Relaxed structures from a DFT study of the aqueous cleavage of the Si-N bond of SiF-NH at a corner of the cage Si4(NH)6, whose other corners bear H (a cluster model of silicon nitride) by water (helped by H3PO4); 3 further explicit waters

They can include metastable forms and fragments. Learned potentials proposed many of the starting structures.

An intermediate (1 F, 20 H, 6 N, 8 O, 1 P and 4 Si atoms, singlet), relaxed in B3LYP-D4 in a continuum of water:
40
pbc="F F F"
F -3.165 1.191 0.236
Si -1.675 0.859 -0.55
N -0.003 0.37 -1.651
Si 1.636 0.968 -1.197
N 1.4 2.666 -1.289
Si 0.102 3.272 -0.301
N 0.331 2.665 1.341
Si 0.554 0.939 1.509
N 1.825 0.457 0.435
N -0.927 0.189 0.913
N -1.354 2.536 -0.873
O 2.761 -2.73 -0.811
O -2.123 -2.846 -1.16
P -0.742 -3.251 -0.518
O -0.577 -2.456 0.836
O 0.303 -2.649 -1.531
O -0.653 -4.706 -0.287
O -2.442 -0.215 -1.597
O 2.108 -2.488 1.812
O -2.37 3.026 2.466
H -0.248 0.678 -2.599
H 2.677 0.439 -2.09
H 2.244 3.242 -1.324
H 0.046 4.742 -0.307
H 1.012 3.207 1.883
H 0.804 0.542 2.902
H 2.233 -0.465 0.603
H -1.636 0.179 1.654
H -2.172 3.116 -0.675
H 3.192 -3.571 -1.025
H 2.668 -2.719 0.177
H 0.029 -0.658 -1.704
H -0.693 -1.426 0.811
H 1.293 -2.713 -1.262
H -3.409 -0.18 -1.529
H -2.232 -1.875 -1.379
H 2.343 -3.191 2.437
H 1.148 -2.588 1.656
H -1.436 2.971 2.16
H -2.853 2.473 1.827
